Calculated properties

Compound	Case	Method	Remark	Base-10 logarithm of the oxidized-Mo-to-SiO2 uptake rate ratio at 250 °C	Base-10 logarithm of the oxidized-Mo-to-SiO2 uptake rate ratio at 350 °C
amorphous MoO3 with 4.1 OH per nm² (a model of molybdenum's native oxide) versus amorphous SiO2 with 4.1 OH per nm²	initial uptake of bis(2,4-dimethylpentadienyl)ruthenium with no inhibitor, precursor at 10 Pa	transition-state theory on HSE06-D3(BJ)//r2SCAN+rVV10 (no better than guessing on published processes)	r2SCAN+rVV10 missed its lab check on sticking probabilities; first steps on ideal surfaces, not a film's selectivity; one patch of a glass that a learned potential made; the slab has a lower form; this approach missed its lab check on selectivity; uptake on SiO2 is rough; uptake on oxidised Mo is rough	-4.9	-4.7